When RaZnPF [P4/nmm, tetragonal] is calculated with HSEsol+SOC, the computed smallest valence-to-conduction band gap at the same k-point is 0.970 eV.
We ran HSE03 on ZrGeSSe3 [Cmc2_1, orthorhombic] and found that its computed smallest valence-to-conduction band gap at the same k-point is 1.271 eV.